| Compound | Case | Functional | Remark | Result |
|---|---|---|---|---|
| gaseous FeCpCl | name: chloro(cyclopentadienyl)iron | G0W0@ωB97X-D3(BJ)//ωB97X-D3(BJ) | not checked against measurements | negative of the energy of occupied level 19 relative to vacuum, counted from the highest, degenerate levels grouped 18.6 eV; negative of the energy of occupied level 20 relative to vacuum, counted from the highest, degenerate levels grouped 23.1 eV; negative of the energy of occupied level 21 relative to vacuum, counted from the highest, degenerate levels grouped 23.5 eV; negative of the energy of occupied level 22 relative to vacuum, counted from the highest, degenerate levels grouped 27.7 eV |
| gaseous Cu(acac)(SMe2) | name: (acetylacetonato)(dimethyl sulfide)copper | G0W0@ωB97X-D3(BJ)//ωB97X-D3(BJ) | not checked against measurements | negative of the energy of occupied level 19 relative to vacuum, counted from the highest, degenerate levels grouped 15.4 eV; negative of the energy of occupied level 20 relative to vacuum, counted from the highest, degenerate levels grouped 15.6 eV; negative of the energy of occupied level 21 relative to vacuum, counted from the highest, degenerate levels grouped 16.0 eV; negative of the energy of occupied level 22 relative to vacuum, counted from the highest, degenerate levels grouped 16.8 eV; negative of the energy of occupied level 23 relative to vacuum, counted from the highest, degenerate levels grouped 18.6 eV; negative of the energy of occupied level 24 relative to vacuum, counted from the highest, degenerate levels grouped 20.4 eV |
| gaseous Hf(NMe2)2(OEt) | name: bis(dimethylamido)(ethoxo)hafnium | G0W0@ωB97X-D3(BJ)//ωB97X-D3(BJ) | not checked against measurements | negative of the energy of occupied level 19 relative to vacuum, counted from the highest, degenerate levels grouped 20.1 eV; negative of the energy of occupied level 20 relative to vacuum, counted from the highest, degenerate levels grouped 22.7 eV; negative of the energy of occupied level 21 relative to vacuum, counted from the highest, degenerate levels grouped 23.8 eV; negative of the energy of occupied level 22 relative to vacuum, counted from the highest, degenerate levels grouped 26.9 eV; negative of the energy of occupied level 23 relative to vacuum, counted from the highest, degenerate levels grouped 29.8 eV; negative of the energy of occupied level 24 relative to vacuum, counted from the highest, degenerate levels grouped 39.0 eV |
| gaseous AlMe(NEt2) | name: (diethylamido)(methyl)aluminium | G0W0@ωB97X-D3(BJ)//ωB97X-D3(BJ) | not checked against measurements | negative of the energy of occupied level 19 relative to vacuum, counted from the highest, degenerate levels grouped 22.8 eV; negative of the energy of occupied level 20 relative to vacuum, counted from the highest, degenerate levels grouped 24.2 eV; negative of the energy of occupied level 21 relative to vacuum, counted from the highest, degenerate levels grouped 27.2 eV |
| gaseous CoF2Cl | name: chlorodifluorocobalt | G0W0@ωB97X-D3(BJ)//ωB97X-D3(BJ) | not checked against measurements | negative of the energy of occupied level 19 relative to vacuum, counted from the highest, degenerate levels grouped 18.8 eV; negative of the energy of occupied level 20 relative to vacuum, counted from the highest, degenerate levels grouped 25.8 eV; negative of the energy of occupied level 21 relative to vacuum, counted from the highest, degenerate levels grouped 35.9 eV; negative of the energy of occupied level 22 relative to vacuum, counted from the highest, degenerate levels grouped 36.8 eV |
| gaseous IrF4 | name: iridium tetrafluoride | G0W0@ωB97X-D3(BJ)//ωB97X-D3(BJ) | not checked against measurements | negative of the energy of occupied level 19 relative to vacuum, counted from the highest, degenerate levels grouped 37.9 eV |
| gaseous Ru(MeCp) | name: (methylcyclopentadienyl)ruthenium | G0W0@ωB97X-D3(BJ)//ωB97X-D3(BJ) | not checked against measurements | negative of the energy of occupied level 19 relative to vacuum, counted from the highest, degenerate levels grouped 21.1 eV; negative of the energy of occupied level 20 relative to vacuum, counted from the highest, degenerate levels grouped 22.2 eV; negative of the energy of occupied level 21 relative to vacuum, counted from the highest, degenerate levels grouped 23.6 eV; negative of the energy of occupied level 22 relative to vacuum, counted from the highest, degenerate levels grouped 26.4 eV |
| gaseous As(NH2)(OtBu)2 | name: aminobis(tert-butoxy)arsine | G0W0@ωB97X-D3(BJ)//ωB97X-D3(BJ) | - | negative of the energy of occupied level 19 relative to vacuum, counted from the highest, degenerate levels grouped 20.0 eV |
| gaseous RuCl2(CO) | name: carbonyldichlororuthenium | G0W0@ωB97X-D3(BJ)//ωB97X-D3(BJ) | not checked against measurements | negative of the energy of occupied level 19 relative to vacuum, counted from the highest, degenerate levels grouped 35.8 eV |